{"formula": "a-InGaZnO₄ at a low density of 5.53 g/cm³", "case": "O atom (neighbours Ga at 1.86 Å (which has 4 O), Ga at 1.88 Å (4 O), In at 2.13 Å (5 O)), defect-free, quenched sample 4, 1 eV broadening, energy scale calibrated to ZnO's measured peak", "xc": "r2SCAN with half a core hole", "remark": "such values missed their lab check; a learned potential made the glass", "onset of the O K-edge absorption (where the cross-section reaches 0.25 Mb) [eV]": 532.80, "centroid of the O K-edge absorption (over 528 to 548 eV) [eV]": 538.72, "peak energy of the O K-edge absorption (1st of 2 peaks) [eV]": 536.6, "peak energy of the O K-edge absorption (2nd of 2 peaks) [eV]": 546.1}
{"formula": "a-Ga-Zn-O (cation ratio Ga:Zn = 1:5)", "case": "H atom (neighbours Zn at 1.68 Å (which has 3 O), Zn at 1.75 Å (3 O); nearest O at 2.90 and 2.93 Å) at an O vacancy holding one H (charge 0; as H on metal; the missing O was bonded to 1 Ga and 2 Zn; nearest metals Zn at 1.8 Å, Zn at 2.1 Å, Zn at 2.7 Å, Zn at 2.8 Å and Ga at 2.8 Å)", "xc": "r2SCAN meta-GGA", "remark": "a learned potential made the glass; the structure isn't a minimum in HSE06; this form is never the stable one in HSE06", "net s spin on the atom (in its PAW sphere) [electrons]": 0.002}
{"formula": "hexagonal lanthanum sesquioxide", "case": "substitutional Ni on the La site, in its lowest form at each charge", "xc": "r2SCAN meta-GGA", "remark": "not checked against measurements", "relaxation volume (charge -1, Fermi level at the valence band top) [Å³]": -3.3, "relaxation volume (charge -1, Fermi level at the conduction band bottom) [Å³]": -3.6}
{"formula": "gaseous As(SiH3)3⁺", "case": "doublet, cation of: tris(silyl)arsine", "xc": "ωB97X-D3(BJ)", "zero-point energy [eV]": 2.085}
{"formula": "otherwise uncovered (110) surface of GaAs", "case": "reaction H2(g) + CH3* → H* + CH4(g) (exchange with a surface group; the molecule's H atom bonds to the surface group's C atom, and the rest of the molecule stays on the surface) at a surface Ga atom, a neighbouring As bears H, 1.35 nm² cell", "xc": "r2SCAN+rVV10", "Bader charge of the reacting Ga atom at the transition state [e]": 0.88, "Bader charge of the reacting C atom at the transition state [e]": -0.45}
{"formula": "HfRhSi", "sg": "Pnma", "case": "r2SCAN structure, axes b < a < c", "xc": "r2SCAN + SOC", "ballistic conductance per area (across the (001) plane) [×10¹⁵ S/m²]": 0.447, "ballistic conductance per area (across the (100) plane) [×10¹⁵ S/m²]": 0.372, "ballistic conductance per area (across the (010) plane) [×10¹⁵ S/m²]": 0.444, "ballistic conductance per area (across the (110) plane) [×10¹⁵ S/m²]": 0.426, "ballistic conductance per area (across the (101) plane) [×10¹⁵ S/m²]": 0.430, "ballistic conductance per area (across the (011) plane) [×10¹⁵ S/m²]": 0.463}
{"formula": "diamond cubic elemental silicon", "sg": "Fd-3m, cubic", "case": "N substitutional", "xc": "G0W0@r2SCAN + r2SCAN relaxation energies", "remark": "not converged with the cell's size; not checked against measurements", "transition level above valence band (0/-1) [eV]": 1.03}
{"formula": "bare Cu(111)", "case": "reaction Ru(tmm)(CO)3 → Ru(tmm)(CO)2* + CO* (Ru(tmm)(CO)3 = tricarbonyl(trimethylenemethane)ruthenium) at a full inhibitor layer of ethanethiol (bound by EtSH → C2H5S* + ½ H2; 6.1 per nm²), less one molecule per cell,, 1.48 nm² cell, gas at 10 Pa", "xc": "transition-state theory on r2SCAN+rVV10", "remark": "not checked against measurements; a surface atom is drawn up, over an unknown barrier; from a constrained structure, not a true saddle; the product can fall back, so it assumes a further step that takes 1 s; with estimated vibrations", "log10 of the net rate per site in s⁻¹, ignoring competing reactions (150 °C)": -24.5, "log10 of the net rate per site in s⁻¹, ignoring competing reactions (250 °C)": -22.3, "log10 of the net rate per site in s⁻¹, ignoring competing reactions (350 °C)": -20.8}